{"compound": "amorphous Ga-Zn oxide (Ga:Zn = 1:5)", "system": "Zn atom (bonded to 4 O; 3.79 Å from the defect) at an O vacancy (charge 0; the missing O was bonded to 1 Ga and 2 Zn; nearest metals Zn at 1.6 Å, Zn at 1.6 Å, Ga at 1.6 Å, Zn at 3.2 Å and Zn at 3.4 Å)", "method": "HSE06 on r2SCAN geometries", "remark": "such values missed their lab check; a learned potential made the glass", "quadrupole coupling C_Q of ⁶⁷Zn [MHz]": -16.6}
{"compound": "non-crystalline In-Zn oxide of metal composition In:Zn = 1:2", "system": "Zn atom (bonded to 4 O; 2.35 Å from the defect) at an O vacancy holding two H (charge +2; as one H on metal and a hydroxyl; the missing O was bonded to 1 In and 3 Zn; nearest metals Zn at 1.9 Å, Zn at 2.0 Å, In at 2.2 Å, Zn at 2.2 Å and Zn at 2.8 Å)", "method": "LAK on r2SCAN geometries", "remark": "such values missed their lab check; a learned potential made the glass", "quadrupole coupling C_Q of ⁶⁷Zn [MHz]": 31.4}
{"compound": "amorphous In-Zn oxide (In:Zn = 1:1)", "system": "Zn atom (bonded to 4 O; 2.82 Å from the defect) at interstitial H (charge -1; as a hydroxyl; nearest metals In at 2.5 Å, In at 2.5 Å, In at 2.7 Å, Zn at 2.8 Å and In at 2.9 Å)", "method": "HSE06 on r2SCAN geometries", "remark": "such values missed their lab check; a learned potential made the glass; it may ionize in a larger cell; metals trap two of the electrons, and in HSE06 such forms are almost never as stable as charge +1; the sign means little, as η is near 1", "quadrupole coupling C_Q of ⁶⁷Zn [MHz]": 18.6}
{"compound": "amorphous mixed oxide of indium, gallium and zinc in the atomic proportions 2:1:3", "system": "Zn atom (bonded to 4 O and 1 H; to 4 O without the defect; 1.75 Å from the defect) at interstitial H (charge -1; as H on metal; nearest metals Zn at 1.5 Å, Zn at 1.8 Å, Zn at 1.9 Å, Zn at 2.9 Å and Zn at 3.4 Å)", "method": "r2SCAN", "remark": "such values missed their lab check; a learned potential made the glass; usually not the lowest form at this charge; includes a lasting rearrangement of the glass", "quadrupole coupling C_Q of ⁶⁷Zn [MHz]": 21.0, "field-gradient asymmetry η": 0.41}
{"compound": "amorphous Ga-Zn oxide (Ga:Zn = 1:2)", "system": "Zn atom (bonded to 4 O; 3.95 Å from the defect) at interstitial H (charge -1; as H on metal; nearest metals Zn at 1.7 Å, Zn at 1.8 Å, Zn at 2.7 Å, Zn at 3.0 Å and Zn at 3.3 Å)", "method": "r2SCAN", "remark": "such values missed their lab check; a learned potential made the glass; usually not the lowest form at this charge; includes a lasting rearrangement of the glass", "quadrupole coupling C_Q of ⁶⁷Zn [MHz]": -37.2, "field-gradient asymmetry η": 0.79}
{"compound": "non-crystalline In-Zn oxide of metal composition In:Zn = 1:5", "system": "Zn atom (bonded to 4 O; 3.10 Å from the defect) at an O vacancy holding one H (charge -1; as H on metal; the missing O was bonded to 2 In and 1 Zn; nearest metals In at 1.7 Å, Zn at 1.8 Å, In at 2.6 Å, Zn at 2.8 Å and In at 3.0 Å)", "method": "r2SCAN", "remark": "such values missed their lab check; a learned potential made the glass; it may ionize in a larger cell; metals trap two of the electrons, and in HSE06 such forms are almost never as stable as charge +1", "quadrupole coupling C_Q of ⁶⁷Zn [MHz]": 34.5, "field-gradient asymmetry η": 0.32}
{"compound": "amorphous mixed oxide of indium, gallium and zinc in the atomic proportions 3:2:1", "system": "Zn atom (bonded to 4 O; 3.47 Å from the defect) at interstitial H (charge +1; as a hydroxyl; nearest metals In at 2.4 Å, In at 2.6 Å, Ga at 3.0 Å, In at 3.1 Å and In at 3.3 Å)", "method": "HSE06 on r2SCAN geometries", "remark": "such values missed their lab check; a learned potential made the glass", "quadrupole coupling C_Q of ⁶⁷Zn [MHz]": -23.5}
{"compound": "amorphous In-Ga-Zn oxide (In:Ga:Zn = 1:3:6)", "system": "Zn atom (bonded to 4 O; 3.28 Å from the defect) at an O vacancy with one H 4.0 Å away (charge -1; as H on metal; the missing O was bonded to 2 Ga and 2 Zn; the metals nearest to the vacant site are Ga at 1.3 Å, Zn at 1.8 Å, Zn at 2.0 Å, Zn at 3.1 Å and Ga at 3.6 Å)", "method": "LAK on r2SCAN geometries", "remark": "such values missed their lab check; a learned potential made the glass; metals trap two of the electrons, and in HSE06 such forms are almost never as stable as charge +1; includes a lasting rearrangement of the glass", "quadrupole coupling C_Q of ⁶⁷Zn [MHz]": 10.2}
{"compound": "non-crystalline In-Zn oxide of metal composition In:Zn = 1:3", "system": "Zn atom (bonded to 4 O; 3.66 Å from the defect) (the higher in coupling of 2 such) at interstitial H (charge +1; as a hydroxyl; nearest metals Zn at 2.3 Å, Zn at 2.4 Å, Zn at 2.5 Å, Zn at 2.8 Å and In at 3.3 Å)", "method": "LAK on r2SCAN geometries", "remark": "such values missed their lab check; a learned potential made the glass; includes a lasting rearrangement of the glass", "quadrupole coupling C_Q of ⁶⁷Zn [MHz]": 24.6}
{"compound": "non-crystalline Ga-Zn oxide of metal composition Ga:Zn = 2:1", "system": "Zn atom (bonded to 4 O and 1 H; to 5 O without the defect; 1.78 Å from the defect) at an O vacancy holding two H (charge +2; as one H on metal and a hydroxyl; the missing O was bonded to 2 Ga and 2 Zn; nearest metals Ga at 1.7 Å, Ga at 2.3 Å, Zn at 2.4 Å, Zn at 2.5 Å and Ga at 3.5 Å)", "method": "r2SCAN", "remark": "such values missed their lab check; a learned potential made the glass", "quadrupole coupling C_Q of ⁶⁷Zn [MHz]": 11.9, "field-gradient asymmetry η": 0.56}
{"compound": "low-density a-InGaZnO₄ (ρ = 4.75 g/cm³)", "system": "Zn atom (bonded to 4 O; 3.33 Å from the defect) at interstitial H (charge +1; as a hydroxyl; nearest metals Ga at 2.4 Å, Zn at 2.6 Å, In at 2.7 Å, Ga at 3.2 Å and Zn at 3.3 Å)", "method": "LAK on r2SCAN geometries", "remark": "such values missed their lab check; a learned potential made the glass; includes a lasting rearrangement of the glass", "quadrupole coupling C_Q of ⁶⁷Zn [MHz]": -14.6}
{"compound": "amorphous Ga-Zn oxide (Ga:Zn = 1:1)", "system": "Zn atom (bonded to 4 O; 3.78 Å from the defect) at interstitial H (charge -1; as H on metal; nearest metals Zn at 1.6 Å, Zn at 1.8 Å, Ga at 3.1 Å, Ga at 3.2 Å and Zn at 3.3 Å)", "method": "HSE06 on r2SCAN geometries", "remark": "such values missed their lab check; a learned potential made the glass; usually not the lowest form at this charge", "quadrupole coupling C_Q of ⁶⁷Zn [MHz]": -10.2}
{"compound": "amorphous In-Ga-Zn oxide (In:Ga:Zn = 1:1:4)", "system": "Zn atom (bonded to 4 O; 2.86 Å from the defect) at interstitial H (charge +1; as a hydroxyl; nearest metals Zn at 2.3 Å, Ga at 2.6 Å, Ga at 2.7 Å, In at 2.9 Å and Zn at 2.9 Å)", "method": "HSE06 on r2SCAN geometries", "remark": "such values missed their lab check; a learned potential made the glass", "quadrupole coupling C_Q of ⁶⁷Zn [MHz]": -17.1}